According to transition-state theory on r²SCAN+rVV10, one adsorbed Rh atom on an Ag(100) substrate (remark: this method missed its lab check on barriers; the prefactor is assumed, and may be tenfold off) has an exchange frequency per pathway with a surface atom at 25 °C of 6300 s⁻¹, an exchange frequency per pathway with a surface atom at 100 °C of 360000 s⁻¹, an exchange frequency per pathway with a surface atom at 250 °C of 3.5e+07 s⁻¹ and an exchange frequency per pathway with a surface atom at 400 °C of 4.5e+08 s⁻¹.
At the transition-state theory on r²SCAN+rVV10 level, one Ti atom adsorbed on the Cu(100) slab with an applied equibiaxial tensile strain of 3% (remark: not checked against measurements; the prefactor is assumed, and may be tenfold off) shows an exchange frequency per pathway with a surface atom at 25 °C of 5300 s⁻¹, an exchange frequency per pathway with a surface atom at 100 °C of 310000 s⁻¹, an exchange frequency per pathway with a surface atom at 250 °C of 3.3e+07 s⁻¹ and an exchange frequency per pathway with a surface atom at 400 °C of 4.3e+08 s⁻¹.
At the transition-state theory on RPBE level, one adsorbed Cr atom on an Fe(100) substrate (remark: the same calculation in r2SCAN+rVV10 missed its lab check on barriers; functionals disagree on its spin; the prefactor is assumed, and may be tenfold off) shows an exchange frequency per pathway with a surface atom at 25 °C of 390 s⁻¹, an exchange frequency per pathway with a surface atom at 100 °C of 34000 s⁻¹, an exchange frequency per pathway with a surface atom at 250 °C of 5.7e+06 s⁻¹ and an exchange frequency per pathway with a surface atom at 400 °C of 9.6e+07 s⁻¹.
According to transition-state theory on PBEsol, a single adatom of Mo on the Pt(111) substrate capped with one pseudomorphic Ru layer (remark: not checked against measurements; the added element's arrangement is assumed; the prefactor is assumed, and may be tenfold off) has an exchange frequency per pathway with a surface atom at 25 °C of 0.00023 s⁻¹, an exchange frequency per pathway with a surface atom at 100 °C of 0.38 s⁻¹, an exchange frequency per pathway with a surface atom at 250 °C of 1800 s⁻¹ and an exchange frequency per pathway with a surface atom at 400 °C of 200000 s⁻¹.